{"compound": "near-interface V_C at SiO2/4H-SiC(11-20)", "system": "in 4H-SiC, 5.3 Å from interface 1, site coordinated by 4 Si", "method": "TASK", "remark": "one site in one model; the same calculation in HSE06 missed its lab check", "U_eff (q = +1) [eV]": 0.05, "U_eff (q = 0) [eV]": 1.32, "U_eff (q = -1) [eV]": -0.16}